Task: estimate the an independent-particle absorption spectrum (r2SCAN, shifted to HSE06's gap) result for CsKAgNbS$_{4}$ [C2/c] (gap: HSE06, wavelength: 589, thickness: 500).
Answer: theoretical optical absorption edge minus bandgap 0.09 eV, refractive index n (λ = 589 nm) 2.29 and optical birefringence at 589 nm 0.140